{"compound": "Ru2CuZn9", "space_group": "P4/mmm", "system": "neutral Cu antisite on the Zn site (Cu(Zn)) (site 3 of 4), 48-atom supercell, referenced to the pure elements", "method": "DFT (PBEsol)", "formation energy [eV]": 0.19}
{"compound": "C14 Be2W", "space_group": "P63/mmc", "system": "neutral Be vacancy (site 2 of 2), 36-atom cell, W-rich", "method": "PET-OMat-S (machine-learned potential)", "formation energy [eV]": 2.02}
{"compound": "Cd5Hg2Se7", "space_group": "P1", "system": "neutral Hg antisite on the Se site (Hg(Se)) (site 5 of 7), 28-atom supercell, referenced to the pure elements", "method": "r2SCAN+D3(BJ)-ATM", "formation energy [eV]": 3.19}
{"compound": "La2Zn4SnGe3", "space_group": "P-4m2", "system": "neutral Sn antisite on the Ge site (Sn(Ge)) (4-fold site), 30-atom supercell, referenced to the pure elements", "method": "hybrid DFT (HSE06)", "remark": "doubtful: it includes the strain energy of another functional's geometry", "formation energy [eV]": 0.22}
{"compound": "PtNi4", "space_group": "I4/m", "system": "neutral H interstitial (H(i)), 30-atom simulation cell, Ni-rich chemical potentials", "method": "hybrid DFT (HSE06)", "remark": "doubtful: it includes the strain energy of another functional's geometry", "formation energy [eV]": -0.26}
{"compound": "ordered GaP0.375As0.625", "space_group": "P2", "system": "neutral P vacancy (V(P)) (site 2 of 2), 32-atom supercell, referenced to the pure elements", "method": "DFT (PBEsol)", "formation energy [eV]": 3.26}
{"compound": "La2MoO6", "space_group": "P21/c", "system": "neutral Mo vacancy (V(Mo)), 36-atom supercell, referenced to the pure elements", "method": "hybrid DFT (HSE06)", "formation energy [eV]": 14.92}
{"compound": "Y3Pt2Au3", "space_group": "P31m", "system": "neutral Au interstitial (Au(i)), 24-atom supercell, referenced to the pure elements", "method": "rVV10", "remark": "doubtful: it includes the strain energy of another functional's geometry", "formation energy [eV]": 0.52}
{"compound": "Ta6Nb", "space_group": "R-3", "system": "neutral Ta antisite on the Nb site (Ta(Nb)), 35-atom simulation cell, Ta-rich chemical potentials", "method": "hybrid DFT (HSE06)", "remark": "doubtful: it includes the strain energy of another functional's geometry", "formation energy [eV]": -0.02}
{"compound": "Ti2Sn2S5Se3", "space_group": "Cm", "system": "neutral Sn-on-Se antisite (next to 2 Sn and 1 Ti), 24-atom cell, from the pure elements", "method": "SevenNet-l3i5+D3(BJ) (machine-learned potential)", "formation energy [eV]": 0.04}
{"compound": "Pt2Au2Cu3", "space_group": "P-1", "system": "neutral Pt-on-Au antisite, 28-atom cell, from the pure elements", "method": "PET-OMAD-S (machine-learned potential)", "formation energy [eV]": -0.12}
{"compound": "Mg2Pt4AlSi3", "space_group": "P-4m2", "system": "neutral Al antisite on the Mg site (Al(Mg)), 40-atom supercell, referenced to the pure elements", "method": "MACE-MPA-0 (machine-learned potential)", "formation energy [eV]": 0.88}
{"compound": "La4SnAsS2", "space_group": "P2/m", "system": "neutral H interstitial, 32-atom cell, from the pure elements", "method": "vdW-DF3-opt1", "remark": "doubtful: it includes the strain energy of another functional's geometry", "formation energy [eV]": -0.30}
{"compound": "Ti3Ni3Ge2Si", "space_group": "P-62m", "system": "neutral Si antisite on the Ni site (Si(Ni)), 27-atom supercell, referenced to the pure elements", "method": "DFT (r2SCAN)", "formation energy [eV]": 1.12}
{"compound": "Cu2SiTe4", "space_group": "I-42m", "system": "neutral Si vacancy (V(Si)), 35-atom supercell, referenced to the pure elements", "method": "DFT (PBEsol)", "formation energy [eV]": 1.27}
{"compound": "Ti4GaAlN2", "space_group": "P-6m2", "system": "neutral Al antisite on the Ti site (Al(Ti)) (site 2 of 2), 32-atom supercell, referenced to the pure elements", "method": "DFT (PBEsol)", "formation energy [eV]": 2.02}